First-principles data

| compound | space group | system | functional | result |
|---|---|---|---|---|
| Mo2TeSe3 | P3m1, #156 | - | r²SCAN+D4 | magnetic moment 0.00 μB per atom |
| Ag2HgGeSe2S2 | C2 | Li on Hg's site | the study of a defect (r²SCAN+rVV10, against HSE06's band edges) | defect formation energy at mid-gap under the most favorable growth conditions 0.38 eV |
| La2Ga6Al | P-3m1 | interstitial H | r2SCAN | E_bind (single H interstitial) -0.44 eV; partial atomic volume of a single added H atom 4.9 Å³; change in the cell's net magnetic moment due to a single hydrogen interstitial 0.00 μ_B |
| Pb3SnTe4 | Pm-3m | - | r²SCAN+rVV10 | E_f -0.43 eV per atom |
| Ba3Ga2O6 | P2_1/c, #14 | - | r2SCAN | modulus of rigidity (G) 23 GPa; Young's modulus E 61 GPa |
| Ac7Rh5 | Cmcm, #63 | (0 4 1) surface | r2SCAN | E_surf 0.64 J m⁻² |
| MgZn2Se3 | Cc, #9 | neutral zinc vacancy (V_Zn) | r2SCAN | net moment change per monovacancy (ΔM_vac) 1.93 μ_B |
| BaCaSi | Pnma, #62 | - | r²SCAN+rVV10 | magnetic moment 0.00 μB per atom |